Compound & Symmetry & Case & Functional & E$_{strained}$ − E$_{unstrained}$ [meV atom⁻¹] & Average in-plane normal stress (+ tensile, − compressive) [GPa] \\
\hline
Mo$_{2}$Ni & I4/mcm & +1.6% biaxial strain in the (001) plane & EAM (force field) & 10.28 & 7.124 \\
stannite Cu$_{2}$HgSnSe$_{4}$ & I-42m & +2.4% biaxial strain in the (001) plane & PET-OMAD-S (machine-learned potential) & 4.318 & 1.213 \\